SiH₃OCH(CH₃)₂ adsorbed on C54-TiSi₂(111) with Si termination / optB88-vdW//rev-vdW-DF2 (remark: the same calculation in rev-vdW-DF2 missed its lab check) / adsorption energy E_ads (negative = bound) -0.73 eV / reaction energy of formation from gaseous CH₄, H₂O, SiH₄ and H₂ 0.64 eV
gas-phase dissociative ionization e⁻ + SiMeF2 → SiMeF + F⁺ + 2 e⁻ / r2SCAN-D4//ωB97X-D3(BJ) (remark: not checked against measurements) / thermochemical threshold at 0 K 22.99 eV
MoF₆ adsorption complex on clean Ti(0001), molecularly adsorbed at 0.84 per nm² / r2SCAN+rVV10 (remark: the slab's magnetism is unchecked; the slab's magnetism is probably much exaggerated; at best metastable, as a reacted form is lower in r2SCAN+rVV10; a bond of the surface opens; some Bader basins are ill defined) / Bader charge on the adsorbate (net, positive for electron loss) -2.48 e
the first transition state in the aqueous cleavage of the Si-Si bond of SiH-Si across the dimer of a nine-atom cage cut from Si(100) and capped with H (a cluster model of silicon) by OH⁻, 3 further explicit waters, etchant at 1 mol/L, associative path; at this point: Si-O forms / B3LYP-D4/C-PCM / Si–Si distance to the leaving group 2.362 Å / imaginary frequency magnitude 119 cm-1 / silicon–oxygen separation along the forming bond 2.365 Å / ∠(incoming group···central atom–leaving group) 81 °